DFT results

With HISS, we obtain for interstitial H near the interface of SiO2 on relaxed Si0.5Ge0.5(001) (8.6 Å into the Si0.5Ge0.5 from interface 1, bonded to 2 Si at charge +1, bonded to 1 Si at charge -1) (remark: one site in one model; a metastable level in HSE06; the same calculation in HSE06 missed its lab check) a transition level above valence band of Si0.5Ge0.5 (+1/0) of 0.86 eV and a transition level above valence band of Si0.5Ge0.5 (0/-1) of 0.35 eV.